Computed values

## gas-phase reaction Cu(acac)(NCMe) → Cu(acac) + MeCN, NCMe: acetonitrile, acac: acetylacetonato
CCSD(T)//PBE0-D3(BJ) results
bond dissociation enthalpy at 298 K: 114.8 kJ/mol

## gas-phase reaction SnF4(PH3) → SnF4 + PH3
r2SCAN-D4//PBE0-D3(BJ) results
remark: not checked against measurements
bond dissociation enthalpy at 298 K: 60.9 kJ/mol

## gas-phase reaction Pt(EtCp)Me3 → PtMe3 + EtCp
ωB97M-V//PBE0-D3(BJ) results
remark: not checked against measurements
bond dissociation enthalpy at 298 K: 307.1 kJ/mol
Gibbs energy of reaction at 298 K and 1 bar: 240 kJ/mol
Gibbs energy of reaction at 500 K and 1 bar: 194 kJ/mol
Gibbs energy of reaction at 700 K and 1 bar: 148 kJ/mol

## gas-phase reaction SiH3I → SiH3 + I
ωB97M(2)//PBE0-D3(BJ) results
bond dissociation enthalpy at 298 K: 308.7 kJ/mol

## gas-phase reaction Ru(PhEt)(C4H6) → Ru(C4H6) + PhEt, C4H6: butadiene, PhEt: ethylbenzene
CCSD(T)//PBE0-D3(BJ) results
remark: not checked against measurements
bond dissociation enthalpy at 298 K: 337.1 kJ/mol

## gas-phase reaction Pd(acnac)2 → Pd(acnac) + acnac, acnac: 4-methylamino-3-penten-2-onato
ωB97M(2)//PBE0-D3(BJ) results
remark: not checked against measurements
bond dissociation enthalpy at 298 K: 384.0 kJ/mol

## gas-phase reaction Ca(iPr-fmd)2 → Ca(iPr-fmd) + iPr-fmd, iPr-fmd: N,N'-diisopropylformamidinato
PBE0-D3(BJ) results
remark: not checked against measurements
bond dissociation enthalpy at 298 K: 427.8 kJ/mol
reaction entropy at 298 K and 1 bar: 204 J/(mol K)

## gas-phase reaction Te(tBu)Cl → TeCl + tBu
r2SCAN-D4//PBE0-D3(BJ) results
remark: spin-orbit coupling is treated only roughly
bond dissociation enthalpy at 298 K: 177.7 kJ/mol

## the gas-phase reaction AsH2(vinyl) → AsH2 + vinyl
PBE0-D3(BJ) results
remark: not checked against measurements
bond dissociation enthalpy at 298 K: 293.9 kJ/mol
reaction entropy at 298 K and 1 bar: 165 J/(mol K)

## gas-phase reaction Ir(acac)(CO)2 → Ir(acac)(CO) + CO, acac: acetylacetonato
ωB97M-V//PBE0-D3(BJ) results
remark: not checked against measurements
bond dissociation enthalpy at 298 K: 273.8 kJ/mol
Gibbs energy of reaction at 298 K and 1 bar: 225 kJ/mol
Gibbs energy of reaction at 500 K and 1 bar: 191 kJ/mol
Gibbs energy of reaction at 700 K and 1 bar: 157 kJ/mol

## gas-phase reaction S(OiPr)2 → S(OiPr) + OiPr
ωB97M(2)//PBE0-D3(BJ) results
remark: not checked against measurements
bond dissociation enthalpy at 298 K: 276.5 kJ/mol

## the gas-phase reaction AlCl2 → AlCl + Cl
ωB97M(2)//PBE0-D3(BJ) results
remark: not checked against measurements
bond dissociation enthalpy at 298 K: 283.4 kJ/mol

## the gas-phase reaction BH2(OH) → BH2 + OH
CCSD(T)//PBE0-D3(BJ) results
remark: not checked against measurements
bond dissociation enthalpy at 298 K: 630.1 kJ/mol

## gas-phase reaction MoO2(tBu-amd)2 → MoO2(tBu-amd) + tBu-amd, tBu-amd: N,N'-di-tert-butylacetamidinato
r2SCAN-D4//PBE0-D3(BJ) results
remark: not checked against measurements
bond dissociation enthalpy at 298 K: 243.3 kJ/mol

## the gas-phase reaction Sn(hfac)2 → Sn(hfac) + hfac, hfac: hexafluoroacetylacetonato
ωB97M-V//PBE0-D3(BJ) results
remark: not checked against measurements
bond dissociation enthalpy at 298 K: 375.7 kJ/mol
Gibbs energy of reaction at 298 K and 1 bar: 313 kJ/mol
Gibbs energy of reaction at 500 K and 1 bar: 267 kJ/mol
Gibbs energy of reaction at 700 K and 1 bar: 222 kJ/mol

## gas-phase reaction ZrF4(NHMe2) → ZrF4 + HNMe2
ωB97M-V//PBE0-D3(BJ) results
remark: not checked against measurements
bond dissociation enthalpy at 298 K: 109.5 kJ/mol
Gibbs energy of reaction at 298 K and 1 bar: 64 kJ/mol
Gibbs energy of reaction at 500 K and 1 bar: 31 kJ/mol
Gibbs energy of reaction at 700 K and 1 bar: -1 kJ/mol